Formula; Symmetry; Method; Real part of the dielectric function at 633 nm; ε″(633 nm)
CaScGa; P4/nmm; r²SCAN; 3.0; 15
LaYAl; I4mm; r²SCAN; -7.6; 21
FeNi2; I41/amd; r²SCAN; -6.1; 31
HfNiRhZn; I-4m2; r²SCAN; -1.1; 19
YPdPt4; F-43m; r²SCAN; 0.13; 29
LaZnIn5; P4/mmm; r²SCAN; -17; 20
La2Rh3CuGe4; P-4m2; r²SCAN; -3.7; 10
Ir2Zn5Ga; Immm; r²SCAN; -2.2; 15
MnCo2Zn2; R-3m; r²SCAN; 2.6; 16
Zr2TaRu; Imm2; r²SCAN; -0.30; 31
Ag5ZnAl6; Cmmm; r²SCAN; -23; 11
Ca12Pd6Bi; Im-3; r²SCAN; -0.43; 9.5
Fe2AlB2; P4/mbm; r²SCAN; 4.4; 21
Pd6Ge2Si; P-62m; r²SCAN; 6.8; 21
HfNbAs; Pnma; r²SCAN; 5.0; 23
YMgZn10; Pmmm; r²SCAN; -4.6; 29
Y6Sn2SbTe3; C2/m; r²SCAN+rVV10; 6.5; 11
Ti2AlN; R-3m; r²SCAN; 4.9; 19
CaHfBi2; R3m; r²SCAN+rVV10; 6.2; 9.0
MgFeIr4Ga2; P4/mmm; r²SCAN; 7.9; 21
ErCu4Al8; I4/mmm; r²SCAN; -3.7; 34
Ba2Pt2Zn; Fdd2; r²SCAN; -1.5; 11
Ag3Ni2O4; P63/mmc; r²SCAN; 4.5; 8.6
Ti3Ni4Al2; P-3m1; r²SCAN; 7.8; 17